| Compound | Symmetry | Method | Volume [A^3/atom] |
|---|---|---|---|
| NiVO$_4$ | C2/m, #12 | DFT-r2SCAN | 11 |
| CuAlTeS | I212121 | DFT-r2SCAN | 23 |